Calculated properties

rev-vdW-DF2 predicts that the Al(CH3)2Cl adsorbate on Rh(100) (remark: some starts fell apart, so it may be short-lived) has a shortest Al–Rh bond length between adsorbate and surface of 2.43 angstrom, a shortest C–Rh bond length between adsorbate and surface of 2.15 angstrom, a shortest Cl–Rh bond length between adsorbate and surface of 2.57 angstrom, a max. Al-C bond length (adsorbate) of 2.35 angstrom and an Al-Cl bond length of the adsorbed species of 2.23 angstrom.